{"formula": "tetragonal Co2NiInN", "sg": "P4/mmm, no. 123", "xc": "r2SCAN", "saturation magnetization [T]": 0.45, "spin polarisation at the Fermi level [%]": -58}
{"formula": "cubic Y11Mn12C18", "sg": "I-43m, no. 217", "xc": "r2SCAN", "DOS at the Fermi level [per eV per atom]": 0.22}
{"formula": "orthorhombic Ba8Si6Bi", "sg": "Pbcn, no. 60", "xc": "r2SCAN", "occupied Bi 6p band centre relative to EF [eV]": -1.92}
{"formula": "orthorhombic PrNi3In6", "sg": "Pmmn, no. 59", "xc": "r2SCAN", "ratio of absorption cross-section to particle volume for a small sphere suspended in water at wavelengths of 400 to 700 nm [μm²/μm³]": 13, "ratio of absorption cross-section to particle volume for a small sphere suspended in water at wavelengths of 700 to 1350 nm [μm²/μm³]": 5.5}